TiTaC2 [P2/m], +0.75% uniaxial strain along [001] by TPSS -> density of states within about 0.4 eV of the Fermi level 0.290 states/eV per atom
ThCr2Si2-type BaPd2As2 [I4/mmm], started as I4/mmm by MS2 (remark: doubtful: it includes the strain energy of another functional's geometry) -> energy of formation -0.76 eV/atom
In2N5Sc2Y [Immm, orthorhombic] by DFT (PBEsol) -> hole mass (harmonic mean over directions) 0.468 m_e
cubic CsO4Cl [F-43m], +1.6% biaxial strain in the (001) plane by DFT (PBE) (remark: without LO-TO splitting) -> top optical phonon 1013 cm-1
ordered Sc0.25Ga0.25Al0.5N [Pm, monoclinic] by DFT (PBE) -> energy of formation -1.16 eV/atom
ordered Al0.25Ga0.75Te0.375Se0.375S0.25 [Pm, monoclinic], at p = 1.5 GPa by PBE+D3(BJ) -> calculated band gap 0.60 eV
Mo2SSe3 [P3m1] by PBE+D3(BJ) -> volume 19.1 Å³/atom
NiPS3, two-dimensional crystal by WC (remark: not the ground state) -> work function 5.17 eV
ordered Ta0.5Nb0.5MoCo4 [P3m1, trigonal] by DFT (PBE) -> density of states within about 0.4 eV of the Fermi level 1.456 states/eV per atom, spin polarisation near the Fermi level -7.26 %, largest spin moment on one atom 0.624 μB
InN6Sc4Y [Amm2, orthorhombic], +1.2% (001) biaxial strain by MACE-MPA-0 (machine-learned potential) -> energy relative to the unstrained cell 2.375 meV/atom, mean in-plane stress, positive in tension 2.184 GPa
CrO6W [P2_1/m, monoclinic] by r²SCAN+rVV10 (remark: doubtful: it includes the strain energy of another functional's geometry) -> energy of formation -1.90 eV/atom
ordered Hg0.5Zn0.5Te [P-4m2, tetragonal] by DFT-LDA -> lowest optical phonon at the zone centre (negative if imaginary) 26.31 cm⁻¹